Crystal; Space group; System; Theory; Result
InGaP2; Cm; -; HSE06; "lattice constant a 13.30 Å; lattice constant b 4.008 Å; lattice constant c 6.980 Å; density 4.466 g/cm³; mean distance to the nearest neighbour 2.414 Å; β of the conventional cell 99.82 °"
MgZn2O3; I4/mmm; Al substituting for Zn, 25% Al; r2SCAN; "lattice constant a 2.838 Å; lattice constant c 15.52 Å; mean distance from the doped site to its 6 nearest neighbours 1.965 Å; change in volume per atom 8.616 %"
Ga2AsSb; P1; Te substituting for As (site 2 of 2), 1 in 8; r2SCAN; "lattice constant a 4.229 Å; lattice constant b 7.289 Å; lattice constant c 7.277 Å; mean distance from the doped site to its 4 nearest neighbours 2.739 Å; change in volume per atom 2.901 %"
rhombohedral Ni₂AuSn₄; R-3m; Zn incorporated on the Ni sublattice, on 1 of 8 sublattice sites; r2SCAN; "lattice constant a 4.275 Å; lattice constant c 26.69 Å; mean distance from the doped site to its 8 nearest neighbours 2.764 Å; change in volume per atom 2.163 %"